| formula | case | theory | remark | result |
|---|---|---|---|---|
| HfO2 on In-terminated InP(001) | O atom (bonded to 4 Hf at 2.08 to 2.24 Å; 4.0 Å into the amorphous HfO2 from the interface) in a stack | PBEsol ΔSCF on HSE06 geometries | atoms' shifts narrowly missed their lab check; one small model of the interface | O 1s core-level shift with respect to the mean binding energy in the a-HfO2 interior 0.37 eV; O 1s BE shift due to initial-state effects, relative to the average BE inside the a-HfO2 layer 0.27 eV; total minus initial-state O 1s core-level shift (both relative to the mean line inside the amorphous HfO2) 0.10 eV |
| 2H-MoS2 | point defect H_i, 2H polytype, at the measured lattice, charge -1, atom: Mo with 6 S at 2.36 to 2.74 Å, 4.2 Å from the defect | HSE06 ΔSCF on r2SCAN geometries | such values missed their lab check, which had only other elements | ΔBE(Mo 3d) vs. defect-free bulk -1.25 eV |